Calculated properties

r2SCAN gives CsNa4Ag3F12 [No. 204] a magnetic moment per atom of 0.10 μB per atom.
r2SCAN gives Rb2U3TcO12 [No. 166] a magnetic moment per atom of 0.17 μB per atom.
r²SCAN+rVV10 gives Cs3PuBr7 [Cm] a magnetic moment per atom of 0.00 μB per atom.
r²SCAN+U predicts that UPuCl6 [R-3] has a magnetic moment per atom of 1.00 μB per atom.
r2SCAN gives V6Ge2B [P-62m] a magnetic moment per atom of 0.00 μB per atom.
r²SCAN+rVV10 predicts that CsCu2PdCl8 [No. 12] has a magnetic moment per atom of 0.00 μB per atom.
r2SCAN gives PuNi3-type ThFe3 a magnetic moment per atom of 1.63 μB per atom. In experiments on ThFe3 (R-3m), the saturation moment per atom is 1.03 μB (PuNi3 type, 0 K).
r²SCAN+rVV10 predicts that RbNa2NpCl6 [No. 146] has a magnetic moment per atom of 0.40 μB per atom.
r2SCAN gives NiIr4ZnGa2 [No. 123] a magnetic moment per atom of 0.26 μB per atom.
r2SCAN gives Rh2Pt6Zn [C2/m] a magnetic moment per atom of 0.27 μB per atom.
r2SCAN gives TiNb2Bi [Cmcm] a magnetic moment per atom of 0.00 μB per atom.
r²SCAN+U+rVV10 gives Co3TeO8 [No. 13] a magnetic moment per atom of 0.00 μB per atom.